At the LAK on r2SCAN geometries level, an O atom (bonded to 3 In and 1 Zn; 3.60 Å from the defect) at interstitial H (charge -1; as a hydroxyl; nearest metals In at 2.6 Å, In at 2.7 Å, Ga at 2.8 Å, In at 2.8 Å and In at 3.0 Å) in a-InGaZnO4 model prepared by cooling at 270 K/ps (remark: such values missed their lab check; a learned potential made the glass; metals trap two of the electrons, and in HSE06 such forms are almost never as stable as charge +1; includes a lasting rearrangement of the glass) shows a quadrupole coupling C_Q of ¹⁷O of 1.85 MHz. At the HSE06 on r2SCAN geometries level, an O atom (bonded to 3 In and 1 Ga; 2.77 Å from the defect) at an O vacancy holding two H (charge 0; as two H on metals; the missing O was bonded to 4 In; nearest metals In at 2.1 Å, In at 2.2 Å, In at 2.6 Å, In at 2.6 Å and In at 3.3 Å) in amorphous In-Ga-Zn-O (In:Ga:Zn = 4:2:3) (remark: such values missed their lab check; a learned potential made the glass; the sign means little, as η is near 1) shows a quadrupole coupling C_Q of ¹⁷O of 1.83 MHz.